{"compound": "AlGa4Co5", "space_group": "P4/mmm, no. 123", "method": "DFT-r2SCAN", "density of electronic states at ε_F [per eV per atom]": 0.31}
{"compound": "Tc2C", "space_group": "P63/mmc, no. 194", "method": "DFT-r2SCAN", "ε′(633 nm)": 30, "imaginary dielectric function ε_2(633 nm)": 21}
{"compound": "AuLa4LiO8", "space_group": "Cmmm, no. 65", "method": "DFT-r2SCAN", "m_e* [m_e]": 1.30}
{"compound": "Ag2Ca6NS", "space_group": "P21/c, no. 14", "method": "r2SCAN+rVV10", "cell volume per atom [Å3/atom]": 25.7}